LDA on rescaled PBEsol geometries run on rhodium metal (Rh) (Fm3̄m), [001] step on the (110) surface, no reconstruction, monolayer-high (remark: the same calculation in r2SCAN+rVV10 missed its lab check; not converged with the slab's thickness or the k-mesh) finished: line energy of an isolated step (extrapolated from terraces 4.0 to 14.7 Å wide) = 79.2 meV/Å
r2SCAN+rVV10 run on one adsorbed indium atom at a step with a triangular microfacet (B type) on the (0001) surface of zinc (remark: this method missed its lab check on metal adatoms) finished: E_ads(step foot) relative to the gas-phase atom (negative = exothermic) = -2.675 eV
ωB97M-V/SMD//B3LYP-D4 with no outer waters run on aqueous [Cd(C2H4NO2)2(H2O)2], distorted octahedral, singlet, ligand bound by 2 amine N and 2 carboxyl O; ligand, in any protonation state: glycinate finished: highest occupied molecular orbital (HOMO) energy = -9.736 eV, LUMO energy (may be a diffuse state) = 0.622 eV, implicit-solvent free energy of solvation = -290.1 kJ mol⁻¹, dipole moment = 22.87 D
r2SCAN on HSE06 geometries run on hexagonal La2O3 (P-3m1), Ge on La's site next to interstitial O, charge 0, spin 1/2, about C1 symmetry, nucleus: La with 7 O at 2.36 to 2.72 Å, 2.49 Å from the atom with the most spin (remark: this charge is never the stable one; the isotropic part lacks core polarization) finished: isotropic HFCC for lanthanum-139 = 82.1 MHz, ¹³⁹La dipolar hyperfine term A_dip (A∥ = A_iso + 2A_dip) = 29.2 MHz
LAK with a full core hole on r2SCAN geometries run on amorphous gallium-zinc oxide (1:2 Ga:Zn), hydroxyl's O at interstitial H (charge +1) (remark: such values missed their lab check; a learned potential made the glass; most sites include a lasting rearrangement of the glass) finished: O K-edge onset (σ = 0.25 Mb, 1 eV broadening, calibrated to expt. ZnO peak, avg. of 27 sites) = 533.73 eV, minimum O K-edge absorption onset over 27 sites (cross-section threshold 0.25 Mb, 1 eV broadening, calibrated to the measured ZnO peak) = 533.17 eV, O K-edge XANES onset energy (maximum across 27 sites, 0.25 Mb cross-section criterion, 1 eV broadening, energy scale aligned with the measured ZnO peak) = 534.32 eV, spread (1 s.d.) of the X-ray absorption onset at the oxygen K edge among 27 sites = 0.31 eV, mean O K-edge absorption threshold energy over the 7 sites coordinated to 1 Ga and 1 Zn (defined at 0.25 Mb, 1 eV broadening, energy axis calibrated on the measured ZnO peak) = 533.76 eV, mean O K-edge absorption threshold energy over the 6 sites coordinated to 1 Ga and 2 Zn (defined at 0.25 Mb, 1 eV broadening, energy axis calibrated on the measured ZnO peak) = 533.87 eV
optB86b-vdW on r2SCAN geometries run on tantalum mononitride (TaN) (P6̄m2), Fe diffusion via vacancies, on the N sublattice, in a pair with one N vacancy (remark: not checked against measurements; may not be converged with the cell's size) finished: solute–vacancy binding energy (positive = attractive) = 2.45 eV
PW6B95-D3(BJ)//ωB97X-D3(BJ) run on the product complex of the gas-phase abstraction Ga(C2H5)3 + O → Ga(C2H4)(C2H5)2 + OH, triplet (remark: not checked against measurements) finished: H_rel (298 K, separated reactants as zero) = -226.8 kJ mol⁻¹
LAK ΔSCF on r2SCAN geometries run on amorphous indium-gallium oxide (1:1 In:Ga), O atom (of a hydroxyl; neighbours Ga at 1.99 Å (which has 5 O), In at 2.29 Å (6 O); H at 0.971 Å; 0.97 Å from the defect) at interstitial H (charge -1; as a hydroxyl; nearest metals Ga at 2.4 Å, In at 2.5 Å, In at 2.6 Å, Ga at 3.1 Å and In at 3.2 Å) (remark: a learned potential made the glass; metals trap two of the electrons, and in HSE06 such forms are almost never as stable as charge +1; includes a lasting rearrangement of the glass; without the cell's charged background, about 0.2 eV higher per unit of positive charge) finished: O 1s BE shift vs. mean O BE of the defect-free film = 0.74 eV